With PET-OMat-S (machine-learned potential), we obtain for FeAu₇ (I4/mmm) (-2% uniaxial strain parallel to [110]) a strain energy of 0.479 meV per atom and a σ (uniaxial, tension positive) of -0.389 GPa. With DFT-PBE, we obtain for In₂GaAsSb₂ (P3m1) (+2% uniaxial strain parallel to [11̄00]) a strain energy of 2.097 meV per atom and a σ (uniaxial, tension positive) of 1.147 GPa.